Calculated properties

We ran r²SCAN on AgCo₄Sc (F4̄3m) and found that its nearest neighbours (Co–Co) is 2.41 Å, its nearest neighbours (Co–Ag) is 2.84 Å and its nearest neighbours (Sc–Co) is 2.84 Å.
When CuCs₃F₆ (C2/m) is calculated with r²SCAN, the nearest neighbours (Cu–F) is 1.90 Å and the nearest neighbours (Cs–F) is 2.81 Å.
When Ca2MnB10 (Pbam) is calculated with r²SCAN, the nearest neighbours (B–B) is 1.68 Å, the nearest neighbours (Mn–B) is 2.15 Å and the nearest neighbours (Ca–B) is 2.85 Å.
We ran r2SCAN+rVV10 on La₄CSeS₂ (P2/m) and found that its nearest neighbours (La–C) is 2.74 Å, its nearest neighbours (La–S) is 2.89 Å and its nearest neighbours (La–Se) is 2.98 Å.